formula	case	functional	remark	result
amorphous Al$_{2}$O$_{3}$ with 7.2 OH/nm²	WCl5 adsorbed on a full inhibitor layer of acetylacetone (enol) (bound by Hacac + OH* → C5H7O2* + H2O; 3.6 per nm²), surface cell area 1.11 nm², p = 10 Pa	transition-state theory on optB88-vdW//r2SCAN+rVV10	not checked against measurements; one patch of a glass that a learned potential made; the slab has a lower form; with estimated vibrations	log10(θ) at adsorption-desorption equilibrium for the intact molecule, 400 °C, reactions ignored -7.0
amorphous HfO$_{2}$ with 6.7 OH/nm²	(cyclopentadienyl)tris(dimethylamido)hafnium adsorbed on a full inhibitor layer of (dimethylamino)trimethylsilane (bound by SiMe3(NMe2) + H* → SiC3H9* + C2H7N; 2.5 per nm²), less one molecule per cell,, surface cell area 1.19 nm², p = 10 Pa	transition-state theory on ωB97M-V//r2SCAN+rVV10	not checked against measurements; one patch of a glass that a learned potential made; with estimated vibrations	log10(θ) at adsorption-desorption equilibrium for the intact molecule, 250 °C, reactions ignored -3.7
pristine TiN(100)	bis(ethylcyclopentadienyl)ruthenium adsorbed on a full inhibitor layer of HCOOH (bound by HCOOH → CHO2* + ½ H2; 5.6 per nm²), less one molecule per cell,, surface cell area 1.78 nm², p = 10 Pa	transition-state theory on optB88-vdW//r2SCAN+rVV10	not checked against measurements; with estimated vibrations	log10(θ) at adsorption-desorption equilibrium for the intact molecule, 250 °C, reactions ignored -4.7
amorphous SiO$_{2}$ with 4.1 OH/nm²	trichloro(propyl)silane adsorbed, surface cell area 1.45 nm², p = 10 Pa	transition-state theory on r2SCAN+rVV10	not checked against measurements; one patch of a glass that a learned potential made; the slab has a lower form	log10(θ) at adsorption-desorption equilibrium for the intact molecule, 250 °C, reactions ignored -6.6
a-Si$_{3}$N$_{4}$ slab terminated by NH$_{2}$ (4.3 nm⁻²) and NH (4.3 nm⁻²)	H2O adsorbed on a full inhibitor layer of acetic acid (bound by AcOH + NH2* → C2H3O2* + NH3; 4.3 per nm²), surface cell area 1.16 nm², p = 10 Pa	transition-state theory on ωB97M-V//r2SCAN+rVV10	r2SCAN+rVV10 missed its lab check on layers' densities and losses; one patch of a glass that a learned potential made; the slab has a lower form	log10(θ) at adsorption-desorption equilibrium for the intact molecule, 250 °C, reactions ignored -6.4
bare Ru(0001)	tricarbonyl(trimethylenemethane)ruthenium adsorbed on a full inhibitor layer of butylamine (bound by BuNH2 → C4H10N* + ½ H2; 2.5 per nm²), 1.57 nm² cell, gas at 10 Pa	transition-state theory on optB88-vdW//r2SCAN+rVV10	not checked against measurements; it binds more strongly between the inhibitors; with estimated vibrations	log10(θ) at adsorption-desorption equilibrium for the intact molecule, 250 °C, reactions ignored -6.7
bare W(110)	MoCl5 adsorbed on a full inhibitor layer of 1,2,4-triazole (bound by triazole → C2H3N3*; 2.7 per nm²), less one molecule per cell,, 1.48 nm² cell, gas at 10 Pa	transition-state theory on rev-vdW-DF2//r2SCAN+rVV10	not checked against measurements; with estimated vibrations	log10(θ) at adsorption-desorption equilibrium for the intact molecule, 400 °C, reactions ignored 0.0
Cu (111), bare	tetrakis(dimethylamido)hafnium adsorbed on a full inhibitor layer of 3-hexyne (bound by hexyne → C6H9* + ½ H2; 2.7 per nm²), less one molecule per cell,, surface cell area 1.48 nm², p = 10 Pa	transition-state theory on r2SCAN+rVV10	not checked against measurements; with estimated vibrations	log10(θ) at adsorption-desorption equilibrium for the intact molecule, 250 °C, reactions ignored -7.2
Cu2O(100) with 5.6 bridging OH per nm² (a model of copper's native oxide)	(benzene)(1,3-cyclohexadiene)ruthenium adsorbed, 1.43 nm² cell, gas at 10 Pa	transition-state theory on optB88-vdW//r2SCAN+rVV10	not checked against measurements	log10(θ) at adsorption-desorption equilibrium for the intact molecule, 250 °C, reactions ignored -5.0
non-crystalline Ta$_{2}$O$_{5}$ with 4.7 OH nm⁻², on which O-H* + MoO$_{2}$Cl$_{2}$ → O-MoO$_{2}$Cl* + HCl has taken place	H2 adsorbed, surface cell area 1.27 nm², p = 10 Pa	transition-state theory on ωB97M-V//r2SCAN+rVV10	not checked against measurements; one patch of a glass that a learned potential made; the precursor's own reaction is doubtful; the reference surface relaxed to a lower form; the slab has a lower form	log10(θ) at adsorption-desorption equilibrium for the intact molecule, 250 °C, reactions ignored -7.8
Mo (110), bare	trimethylindium adsorbed on a full inhibitor layer of aniline (bound by aniline → C6H6N* + ½ H2; 2.6 per nm²), surface cell area 1.54 nm², p = 10 Pa	transition-state theory on rev-vdW-DF2//r2SCAN+rVV10	not checked against measurements; its electronic state is in doubt; with estimated vibrations	log10(θ) at adsorption-desorption equilibrium for the intact molecule, 250 °C, reactions ignored -6.8